DFT results

* NaCd3O4 [Cmmm, #65]: DFT-r2SCAN energy of formation -1.20 eV/atom
* K9Sc6Sb7Se24 [C2/m, #12], neutral vacancy on the Sc sublattice (V_Sc), in the scandium-rich limit: r2SCAN+rVV10 defect formation energy 7.94 eV
* MnZrO4 [P2/c]: DFT-r2SCAN bulk modulus 203 GPa
* KBa4Hf5N10 [P4/n, #85]: DFT-r2SCAN density 7.51 g/cm³, energy above competing phases 71 meV/atom, cohesive energy 5.88 eV/atom, states at Fermi level 0.36 per eV per atom